Calculated properties

a V_Ge center in the near-interface region of SiO$_{2}$-on-Si$_{0.75}$Ge$_{0.25}$(110) with Si$_{0.75}$Ge$_{0.25}$ strained in plane to Si (distance into Si$_{0.75}$Ge$_{0.25}$ from interface 1: 2.9 Å, first coordination shell of 1 Ge and 3 Si) was studied in HSE06 (remark: one site in one model; this method missed its lab check), where its (-1/-2) charge transition level above the VBM of Si$_{0.75}$Ge$_{0.25}$ equals 0.77 eV, its (-1/-2) charge transition level below the CBM of Si$_{0.75}$Ge$_{0.25}$ equals 0.13 eV, its E$_{t}$ − E$_{v}$ (-1/-2), a-SiO$_{2}$ equals 4.58 eV and its (-1/-2) charge transition level below the CBM of amorphous SiO$_{2}$ equals 2.89 eV.